{"compound": "Mg2Cd4S3Se3", "space_group": "P2/m", "system": "As substituting for Se (next to 2 Cd and 4 Mg), 1 in 6", "method": "r2SCAN meta-GGA", "ΔE_sub [eV]": 2.41}
{"compound": "Ag2Cu7", "space_group": "P-31m", "system": "neutral Cu vacancy (next to 6 Ag and 6 Cu), 27-atom cell", "method": "DFT (PBEsol)", "near-Fermi-level density of states (DOS, window half-width ≈ 0.4 eV) [states/eV per atom]": 0.283}
{"compound": "Al₂BPAs₂", "space_group": "P3m1, trigonal", "system": "Cd at the Al position (Cd_Al) (next to 3 As and 1 P), 1-in-8 replacement", "method": "HSE06 hybrid DFT", "calculated widest band gap in the vicinity of the Fermi level [eV]": 0.633, "calculated E_gap (HOMO-LUMO) [eV]": 0.000}
{"compound": "Ag2MnCr2S6", "space_group": "C2/m", "method": "DFT (PBEsol)", "volume per atom [A^3/atom]": 19.7}
{"compound": "ordered Ge₀.₅Si₂Sn₀.₅C₂", "space_group": "Cm, monoclinic", "system": "neutral C on the Si site (C_Si) (4-fold site), calculated in a cell of 30 atoms", "method": "DFT-LDA", "remark": "doubtful: the cells may differ in a second way, such as a distortion that only some of them made, so their differences needn't come from the stated change", "near-Fermi-level density of states (DOS, window half-width ≈ 0.4 eV) [states/eV per atom]": 0.102}
{"compound": "CrScSr₃O₆", "space_group": "R3̄c, rhombohedral", "system": "P at the O position (P_O), 1-in-24 replacement", "method": "DFT (PBEsol)", "remark": "not the ground state", "net spin magnetisation per cell [μ_B]": 11, "max. atomic spin moment m_s [μ_B]": 2.298}
{"compound": "Pt₂Fe(001) surface", "space_group": "I4₁/amd, tetragonal", "system": "17.2 Å slab", "method": "PBEsol+DMFT", "maximum dynamically screened moment of a d shell in the paramagnetic state [μ_B]": 3.021, "largest instantaneous d-electron local moment [μ_B]": 3.133}
{"compound": "La2Pt4AuSn3", "space_group": "P-4m2", "system": "neutral Pt-on-La antisite, 30-atom cell", "method": "r2SCAN meta-GGA", "near-Fermi-level density of states (DOS, window half-width ≈ 0.4 eV) [states/eV per atom]": 0.528}
{"compound": "Zn₂AgPd₆(001) surface", "space_group": "Fmmm, orthorhombic", "system": "12.0 Å slab", "method": "r2SCAN meta-GGA", "E_surf [J m⁻²]": 1.62}
{"compound": "Ni₆Sb", "space_group": "P4/mmm, tetragonal", "system": "Co at the Ni position (Co_Ni) (site 2 of 3), 1-in-24 replacement", "method": "MS1", "near-Fermi-level density of states (DOS, window half-width ≈ 0.4 eV) [states/eV per atom]": 0.829, "near-E_F spin polarization [%]": -50.58, "net spin magnetisation per cell [μ_B]": 13.96, "max. atomic spin moment m_s [μ_B]": 2.055}
{"compound": "DySI", "space_group": "Pmmn, orthorhombic", "method": "HISS", "remark": "not the ground state", "max. atomic spin moment m_s [μ_B]": 4.995}
{"compound": "Al₄CrHf(001) surface", "space_group": "Pmma, orthorhombic", "system": "13.1 Å slab", "method": "DFT (PBEsol)", "E_surf [J m⁻²]": 1.40}
{"compound": "ordered Cd₀.₃₇₅Zn₀.₆₂₅Te", "space_group": "Pmm2, orthorhombic", "system": "neutral Zn on the Te site (Zn_Te) (site 2 of 6), calculated in a cell of 32 atoms", "method": "DFT-LDA", "remark": "doubtful", "net spin magnetisation per cell [μ_B]": 0.246, "max. atomic spin moment m_s [μ_B]": 0.022}
{"compound": "Bi₃AgO₄Br₂", "space_group": "Amm2, orthorhombic", "method": "HSE06 hybrid DFT", "calculated widest band gap in the vicinity of the Fermi level [eV]": 3.010, "calculated E_gap (HOMO-LUMO) [eV]": 3.010}
{"compound": "scheelite-type WBaO₄", "system": "Ti at the W position (Ti_W), 1-in-8 replacement", "method": "DFT (PBEsol)", "net spin magnetisation per cell [μ_B]": 2, "max. atomic spin moment m_s [μ_B]": 0.402}
{"compound": "SnGeSi10", "space_group": "P3m1", "system": "C substituting for Si (site 9 of 10), 1 in 40", "method": "BEEF-vdW", "calculated E_gap (HOMO-LUMO) [eV]": 0.000}
{"compound": "ordered Zr₀.₅Ti₀.₅NiGe₂", "space_group": "P4mm, tetragonal", "method": "BEEF-vdW", "near-Fermi-level density of states (DOS, window half-width ≈ 0.4 eV) [states/eV per atom]": 0.688}
{"compound": "RuMoGe₂", "space_group": "P2₁, monoclinic", "method": "r2SCAN meta-GGA", "volume per atom [A^3/atom]": 14.8}
{"compound": "Ta₄Ba₃O₁₂", "space_group": "Im3̄m, cubic", "method": "DFT (PBEsol)", "near-Fermi-level density of states (DOS, window half-width ≈ 0.4 eV) [states/eV per atom]": 0.159}
{"compound": "ordered LiBr₀.₅I₀.₅(010) surface", "space_group": "Cm, monoclinic", "system": "4.3 Å slab", "method": "DFT-LDA", "IP [eV]": 6.97}
{"compound": "CdGa4Sb4Se", "space_group": "Cm", "system": "S substituting for Sb (site 2 of 4), 1 in 12", "method": "HSE06 hybrid DFT", "calculated E_gap (HOMO-LUMO) [eV]": 0.000}
{"compound": "NiBaSi", "space_group": "P4/nmm, tetragonal", "method": "DFT (PBEsol)", "volume per atom [A^3/atom]": 25.7}
{"compound": "GaIn₅P₅As", "space_group": "Cm, monoclinic", "method": "r2SCAN meta-GGA", "calculated widest band gap in the vicinity of the Fermi level [eV]": 0.904, "calculated E_gap (HOMO-LUMO) [eV]": 0.904}
{"compound": "Cs₂SeF₂Cl₄", "space_group": "I4/mmm, tetragonal", "system": "neutral Cl interstitial (Clᵢ), 36-atom cell, μ_i = μ_i(pure element)", "method": "r2SCAN+D4", "remark": "doubtful", "defect formation energy [eV]": 1.02}